Q: What does HSE03 give for B2Ir2LaN (I4/mmm, tetragonal) (+1.6% uniaxial strain along [001])?
A: The lowest optical phonon at the zone centre (negative if imaginary) is 103.1 cm⁻¹.

Task: estimate the MEAM (force field) result for L12 CrNi3 (Pm-3m) (+1% uniaxial strain along [001]).
Answer: lowest optical phonon at the zone centre (negative if imaginary) 187.6 cm⁻¹